| formula | symmetry | case | functional | remark | result |
|---|---|---|---|---|---|
| reaction of adsorbed HI with adsorbed O to give adsorbed OH and adsorbed I on the Si-terminated (112) surface of tetragonal WSi$_2$ | - | - | harmonic transition-state theory on rev-vdW-DF2 | this method missed its lab check on barriers; the surface itself rearranges | log10 of the forward rate constant in s⁻¹ (200 °C, per site at unit coverages) 12.3; log10 of the forward rate constant in s⁻¹ (300 °C, per site at unit coverages) 12.3; log10 of the forward rate constant in s⁻¹ (400 °C, per site at unit coverages) 12.2; log10 of the backward rate constant in s⁻¹ (300 °C, per site at unit coverages) -1.7 |
| hafnon (HfSiO$_4$) | - | Zn$_{\mathrm{Si}}$ center | r2SCAN meta-GGA | the spin is unsure; this charge state isn't settled | local moment on the Zn atom (charge 0, in its PAW sphere) 0.26 μB |
| fluorinated anatase TiO2(101), with 5.2 terminal F and 5.2 bridging F per nm² | - | etch step *TiF2 + HF(g) → *TiF2-F + H (on 1 F) (HF splitting its H-F bond), 1.16 nm² cell | RPBE//r²SCAN+rVV10 | not checked against measurements; other bonds change too; the product isn't quite the equation's | reverse barrier 0.94 eV |
| Si$_3$N$_4$ with an overlayer of SiO$_2$ | - | N atom (bonded to 3 Si at 1.67 to 1.84 Å; 1.8 Å from the defect's centre; 1.8 Å into the amorphous Si3N4 from the interface) at a Si dangling bond (backed by two N and one O) (charge 0; spin moment 1 μB; 0.7 Å into the amorphous Si3N4 from the interface) in a stack | HSE06 hybrid DFT | one small model of the interface | intrinsic-atomic-orbital (IAO) charge of N (ground state) -1.10 e |
| alpha-quartz SiO2 | P3221 | C on Si's site next to a vacancy of O, charge -1, spin 1/2, about C1 symmetry, nucleus: Si with 5 O at 1.64 to 1.88 Å, 2.79 Å from the atom with the most spin | PBEsol on HSE06 geometries | the isotropic part lacks core polarization | isotropic ²⁹Si hyperfine coupling a -91.1 MHz; axial ²⁹Si hyperfine coupling b (A∥ = a + 2b) -4.10 MHz |
| peroxo species hosting self-trapped holes (charge state +2) in amorphous In-Ga-Zn-O (cation composition 1:1:2) | - | within a few Å of an O atom contributing to the VBM, initially fourfold coordinated by Ga (1.82 Å) and Zn (1.90, 2.03, 2.22 Å) | HSE06 hybrid DFT | a learned potential made the glass; not checked against measurements, and a related check on crystals missed; one site in one model | transition level below conduction band (+2/0) 1.79 eV; transition level above valence band (+2/0) 0.68 eV |
| interstitial H in a non-crystalline In-Ga-Zn mixed oxide (In:Ga:Zn = 2:3:1 by moles of metal) | - | model 7 (174 atoms/cell) | HISS + transition-state theory with r²SCAN prefactors | a learned potential made the glass; the activation energy is too high, to judge by measurements | log10 of the defect's diffusivity in cm²/s (charge +1, at 100 °C) -21.1; log10 of the defect's diffusivity in cm²/s (charge +1, at 200 °C) -17.0; log10 of the defect's diffusivity in cm²/s (charge +1, at 300 °C) -14.3; log10 of the defect's diffusivity in cm²/s (charge +1, at 400 °C) -12.5 |
| gaseous Si(vinyl)F3 | - | name: trifluoro(vinyl)silane | CCSD(T)//ωB97X-D3(BJ) | not checked against measurements | vertical ionization energy 11.53 eV; adiabatic ionization energy 10.77 eV |
| a-In–Ga–Zn–O with cation ratio In:Ga:Zn = 4:1:1 | - | O atom (bonded to 3 In and 1 Zn; 3.83 Å from the defect) at an O vacancy holding two H (charge +2; as one H on metal and a hydroxyl; the missing O was bonded to 2 In, 1 Ga and 1 Zn; nearest metals In at 1.6 Å, Ga at 2.4 Å, In at 2.5 Å, Zn at 2.8 Å and In at 3.7 Å) | r2SCAN meta-GGA | not checked against measurements; a learned potential made the glass; without the cell's charged background, about 0.2 eV higher per unit of positive charge; with the core hole its sign may differ | initial-state O 1s binding-energy shift (relative to its element's mean in the defect-free film) 0.08 eV; initial-state O 1s binding-energy shift (relative to the same atom without the defect) 0.00 eV |
| a rearranged form of fluorinated β-Ga2O3(010), with terminal F and bridging F, after adsorbing 5.8 HF per nm² | - | 1.37 nm² cell | r²SCAN+rVV10 | a rebuilt layer, which a real surface needn't reach | mean Bader charge before the modification (lifted surface Ga bonded to 2 F of the added atoms) 2.08 e; mean Bader charge after the modification (lifted surface Ga bonded to 2 F of the added atoms) 2.19 e; mean length of the intact back bonds to F before the modification (lifted surface Ga bonded to 2 F of the added atoms) 1.954 Å; mean length of the intact back bonds to F after the modification (lifted surface Ga bonded to 2 F of the added atoms) 1.918 Å |
| InF$_3$ (01$\bar{1}$2) | - | reaction InI* + 2 F* → In vacancy + InF2I(g) at a top In atom (originally bonded to 6 F), A = 1.17 nm² per surface cell | RPBE//r²SCAN+rVV10 | not checked against measurements | desorption energy of the etch product 2.79 eV |
| SiMe3(NMe2) adsorbed on GaN(0001), with OH on three in four of the top Ga atoms and H2O on the rest | - | coverage 0.95 per nm², intact | RPBE-D3//r²SCAN+rVV10 | not checked against measurements; the slab has an unscreened polarization field; the surface is metastable, as it has a lower form; at best metastable, as a reacted form is lower in r2SCAN+rVV10 | adsorption energy (negative if bound) -0.59 eV |
| low-density amorphous InGaZnO$_4$ (5.53 g/cm³) | - | O atom (bonded to 1 Ga and 2 Zn at 1.84 to 1.91 Å) (the higher in coupling of 2 such), melt-quench model no. 3, without defects | LAK on r²SCAN geometries | such values missed their lab check; a learned potential made the glass | quadrupole coupling C_Q of ¹⁷O 4.73 MHz |
| octafluorocyclobutane adsorbed on Si(110), with one H on each top Si atom | - | coverage 0.80 per nm², intact | HSE06-D3//r²SCAN+rVV10 | not checked against measurements | adsorption energy (negative if bound) -0.23 eV |
| surface-fluorinated α-Al$_2$O$_3$(0001), 10.2 F nm⁻² | - | ligand transfer F* + Hacac → acac* + HF, which hands acac to a top Al atom (originally bonded to 2 O and 2 F), A = 1.37 nm² per surface cell | r²SCAN+rVV10 | this method missed its lab check on barriers; the starting site has a lower form | activation barrier (from the adsorbed state) 0.75 eV; transition-state energy (relative to the separated reactants) -1.15 eV; reverse barrier (from the adsorbed products) 0.59 eV |
| AlH$_3$Cl(ads) → AlH$_3$(ads) + Cl(ads) on Al-terminated Al$_3$Ti(110) | - | - | rev-vdW-DF2 | this method missed its lab check | activation barrier from the adsorbed reactant 0.35 eV |